Computed values

According to r²SCAN+rVV10, orthorhombic CuLiO₂ (Cmcm) has a density of 4.15 g/cm³, an E_hull (compound itself excluded from the hull) of 105 meV atom⁻¹ and an E_coh per atom of 4.08 eV per atom.

According to r²SCAN, InAsF6 (R-3m) has a density of 4.07 g/cm³, an E_hull (compound itself excluded from the hull) of 282 meV atom⁻¹ and an E_coh per atom of 3.57 eV per atom.

According to r²SCAN, tetragonal Mn₃Zn₂ (P4/mmm) has a density of 6.87 g/cm³, an E_hull (compound itself excluded from the hull) of 3 meV atom⁻¹, an E_coh per atom of 2.62 eV per atom and a D(E_F) of 0.48 per eV per atom.

At the r²SCAN+U+V level, rock-salt CoO (Fm-3m) (element: Co) shows a mean U_LR (r2SCAN) of 6.28 eV and an average intersite interaction V with the ligands from r2SCAN linear-response theory of 0.64 eV.